First-principles data

[DFT-PBEsol] AuSn4 (space group I41/a), (110) surface, 6.6 Å film: surface energy σ = 0.48 J/m^2
[DFT-PBEsol] Ba2FeNbO6 (space group Fm-3m), neutral Fe vacancy, 40-atom supercell (remark: not the ground state; doubtful: the moment doesn't fit the electron count, so bands are partly filled on this k-mesh): calculated electronic gap between occupied and empty levels = 0.000 eV
[MGGAC] ordered Na0.25Li0.75BeSb (space group I4mm): me* = 0.34 m_e
[PET-OMat-S (machine-learned potential)] molybdenite (MoS2) (space group P6_3/mmc), Ge atom occupying a Mo lattice site, 1/8 substitution (remark: doubtful: it includes the strain energy of another functional's geometry): energy of substitution = 4.74 eV
[DFT (r2SCAN)] IrIn6Se2S (space group P1), Te atom occupying a Se lattice site (5-fold site), 1/6 substitution: DOS near EF (about ±0.4 eV) = 0.193 states/eV per atom
[DFT-PBEsol] Mo2Ir3B5 (space group Imm2), neutral C interstitial, 50-atom cell: DOS near EF (about ±0.4 eV) = 0.404 states/eV per atom
[TPSS] MgPt5As (space group P4/mmm), Sb atom occupying an As lattice site, 1/4 substitution: DOS near EF (about ±0.4 eV) = 0.445 states/eV per atom
[hybrid DFT (HSE06)] W6Si3CN2 (space group P2): atomic volume = 12.8 Å3/atom
[MACE-MPA-0 (machine-learned potential)] ZrCrAlC (11-20) surface (space group P-6m2), 6.1 Å thick layer: surface energy σ = 1.80 J/m^2
[PET-OMat-S (machine-learned potential)] Hf6FeIn2 (space group P-62m), Pb substituting for In, 1 in 6: energy of substitution = 0.16 eV
[DFT-PBEsol] VCoSi (space group R-3m): formation energy = -0.25 eV per atom
[DFT (r2SCAN)] YGe3 (space group Cmcm), (100) surface, 10.0 Å film: average nearest-neighbor distance = 2.588 angstrom, slab thickness between the outermost nuclei = 8.075 angstrom, closest atom–atom distance = 2.428 angstrom
[DFT-PBEsol] Zr2TaVGe2 (space group Immm): DOS near EF (about ±0.4 eV) = 0.547 states/eV per atom
[DFT-PBEsol] Fe13Ge3 (space group Pm-3m), Ru substituting for Ge, 1 in 6: DOS near EF (about ±0.4 eV) = 0.967 states/eV per atom, degree of spin polarisation around EF = -0.33 %, total spin magnetic moment of the cell = 52.64 Bohr magnetons, maximum local spin moment = 2.447 Bohr magnetons
[HISS] Sc2RhGa8 (space group Cmmm): DOS near EF (about ±0.4 eV) = 0.252 states/eV per atom
[DFT (r2SCAN)] ordered CaPd2Sn0.5Ge1.5 (space group P-4m2), As atom occupying a Ge lattice site (4-fold site), 1/12 substitution: DOS near EF (about ±0.4 eV) = 0.459 states/eV per atom
[DFT (r2SCAN)] ordered AlP0.5As0.5 (space group P-6m2), Ge atom occupying an As lattice site, 1/9 substitution: energy of substitution = 1.37 eV
[hybrid DFT (HSE06)] Ta4Cr, thin (100)-oriented layer, ~7 Å thick ({210} of the parent cubic lattice), outermost Ta replaced by V: calculated band gap Eg = 0.00 eV
[PET-OMat-S (machine-learned potential)] Ge5Si7 (space group P-4m2), Sn atom occupying a Si lattice site (site 1 of 4), 1/28 substitution: energy of substitution = 0.39 eV
[HISS] K2TlCl3 (001) surface (space group Immm), 13.3 Å thick layer: calculated Eg^dir = 5.150 eV
[DFT-PBEsol] UCoP2 (100) surface (space group P4/nmm), 3.6 Å thick layer: surface energy σ = 1.71 J/m^2
[r2SCAN+rVV10] As2Se3 (space group C2/m), Ti substituting for As (6-fold site), 12.5% Ti: total spin magnetic moment of the cell = 1 Bohr magnetons, maximum local spin moment = 0.820 Bohr magnetons
[DFT (LDA)] Pt5Cu4 (100) surface (space group I4/mmm), 12.1 Å thick layer: DOS near EF (about ±0.2 eV) = 1.007 states/eV per atom
[DFT (r2SCAN)] Sn3Ge13 (space group Cm), In substituting for Sn (site 1 of 3), 1 in 6: lattice parameter along the a axis = 14.25 angstrom, cell length b = 8.294 angstrom, lattice constant c = 7.184 angstrom, mean distance between the dopant and its 4 nearest neighbours = 2.623 angstrom, relative change in mean atomic volume = -0.131 %